At the GGA-PBE level, ordered Cd0.5Zn0.5O in #65 shows a bulk modulus B0 of 101 GPa.
According to non-SCC DFTB (tight binding), moissanite-6H (SiC) (initial space group P63mc) has an energy relative to zinc blende of 5.36 meV/atom.
At the r²SCAN level, MgSiAs2O8 in #38 shows a calculated energy band gap of 2.9 eV.
At the r²SCAN level, CsSb2Se4 in #2 shows a directionally averaged hole effective mass (harmonic mean) of 0.568 m₀.